Computed values

Crystal, Symmetry, Theory, Result
trigonal Rh₂PtTe₆, #162, r2SCAN+rVV10, "plasma energy ħω_p 4.68 eV; square root of the mean-square Fermi velocity 7.52 ×10⁵ m/s; ρ0λ product 18.3 ×10⁻¹⁶ Ω m²; minimum plasma frequency 3.87 eV; ωp,max 5.04 eV; resistivity–mean free path product along the best axis 16.0 ×10⁻¹⁶ Ω m²"
monoclinic Sn₂RuSc₂, #12, r2SCAN, "plasma energy ħω_p 2.70 eV; square root of the mean-square Fermi velocity 3.76 ×10⁵ m/s; ρ0λ product 27.7 ×10⁻¹⁶ Ω m²; minimum plasma frequency 1.73 eV; ωp,max 3.79 eV; resistivity–mean free path product along the best axis 15.6 ×10⁻¹⁶ Ω m²"
orthorhombic SnInCu₂, #38, r2SCAN, "plasma energy ħω_p 8.24 eV; square root of the mean-square Fermi velocity 12.5 ×10⁵ m/s; ρ0λ product 9.31 ×10⁻¹⁶ Ω m²; minimum plasma frequency 7.22 eV; ωp,max 9.14 eV; resistivity–mean free path product along the best axis 7.61 ×10⁻¹⁶ Ω m²"
monoclinic Au₄Ag₂Cu₃, #12, r2SCAN, "plasma energy ħω_p 7.71 eV; square root of the mean-square Fermi velocity 11.5 ×10⁵ m/s; ρ0λ product 9.79 ×10⁻¹⁶ Ω m²; minimum plasma frequency 7.39 eV; ωp,max 8.03 eV; resistivity–mean free path product along the best axis 9.12 ×10⁻¹⁶ Ω m²"
orthorhombic NiHf₃C, #63, r2SCAN, "plasma energy ħω_p 2.83 eV; square root of the mean-square Fermi velocity 2.72 ×10⁵ m/s; ρ0λ product 18.6 ×10⁻¹⁶ Ω m²; minimum plasma frequency 1.89 eV; ωp,max 3.68 eV; resistivity–mean free path product along the best axis 11.8 ×10⁻¹⁶ Ω m²"
tetragonal Pt₉V₂Sc, #123, r2SCAN, "plasma energy ħω_p 3.38 eV; square root of the mean-square Fermi velocity 2.68 ×10⁵ m/s; ρ0λ product 13.8 ×10⁻¹⁶ Ω m²; minimum plasma frequency 2.96 eV; ωp,max 3.57 eV; resistivity–mean free path product along the best axis 12.3 ×10⁻¹⁶ Ω m²"
Y4ZnSe3, I4/mmm, r2SCAN, "plasma energy ħω_p 2.41 eV; square root of the mean-square Fermi velocity 3.86 ×10⁵ m/s; ρ0λ product 36.2 ×10⁻¹⁶ Ω m²; minimum plasma frequency 2.30 eV; ωp,max 2.62 eV; resistivity–mean free path product along the best axis 27.8 ×10⁻¹⁶ Ω m²"
tetragonal MoV₂Nb, #123, r2SCAN, "plasma energy ħω_p 5.96 eV; square root of the mean-square Fermi velocity 4.29 ×10⁵ m/s; ρ0λ product 6.46 ×10⁻¹⁶ Ω m²; minimum plasma frequency 4.91 eV; ωp,max 6.43 eV; resistivity–mean free path product along the best axis 5.46 ×10⁻¹⁶ Ω m²"
cubic Co₄ZrSc, #216, r2SCAN, plasma energy ħω_p 3.53 eV; square root of the mean-square Fermi velocity 2.86 ×10⁵ m/s; ρ0λ product 12.7 ×10⁻¹⁶ Ω m²; spin polarization P of the electric current 38 %
CaAg3Al, P63/mmc, r2SCAN, "plasma energy ħω_p 4.31 eV; square root of the mean-square Fermi velocity 6.46 ×10⁵ m/s; ρ0λ product 18.0 ×10⁻¹⁶ Ω m²; minimum plasma frequency 3.97 eV; ωp,max 4.94 eV; resistivity–mean free path product along the best axis 14.3 ×10⁻¹⁶ Ω m²"
hexagonal SnZn, #194, r2SCAN, "plasma energy ħω_p 8.24 eV; square root of the mean-square Fermi velocity 12.1 ×10⁵ m/s; ρ0λ product 9.14 ×10⁻¹⁶ Ω m²; minimum plasma frequency 8.15 eV; ωp,max 8.41 eV; resistivity–mean free path product along the best axis 8.70 ×10⁻¹⁶ Ω m²"
monoclinic Zn₁₁CoHf, #12, r2SCAN, "plasma energy ħω_p 4.17 eV; square root of the mean-square Fermi velocity 5.31 ×10⁵ m/s; ρ0λ product 17.5 ×10⁻¹⁶ Ω m²; minimum plasma frequency 3.68 eV; ωp,max 4.84 eV; resistivity–mean free path product along the best axis 14.2 ×10⁻¹⁶ Ω m²"
La5Sn2Se2, Cmce, r2SCAN+rVV10, "plasma energy ħω_p 1.82 eV; square root of the mean-square Fermi velocity 2.48 ×10⁵ m/s; ρ0λ product 39.9 ×10⁻¹⁶ Ω m²; minimum plasma frequency 1.32 eV; ωp,max 2.17 eV; resistivity–mean free path product along the best axis 28.8 ×10⁻¹⁶ Ω m²"
cubic NiCoTi₄, #216, r2SCAN, plasma energy ħω_p 1.22 eV; square root of the mean-square Fermi velocity 1.03 ×10⁵ m/s; ρ0λ product 38.4 ×10⁻¹⁶ Ω m²; spin polarization P of the electric current -29 %
orthorhombic FeTbC₂, #38, r2SCAN, "plasma energy ħω_p 0.29 eV; square root of the mean-square Fermi velocity 1.47 ×10⁵ m/s; ρ0λ product 949 ×10⁻¹⁶ Ω m²; minimum plasma frequency 0.18 eV; ωp,max 0.35 eV; resistivity–mean free path product along the best axis 726 ×10⁻¹⁶ Ω m²"
NiTiSnSe3, P21/m, r2SCAN+rVV10, "plasma energy ħω_p 0.60 eV; square root of the mean-square Fermi velocity 1.61 ×10⁵ m/s; ρ0λ product 240 ×10⁻¹⁶ Ω m²; minimum plasma frequency 0.25 eV; ωp,max 0.83 eV; resistivity–mean free path product along the best axis 138 ×10⁻¹⁶ Ω m²"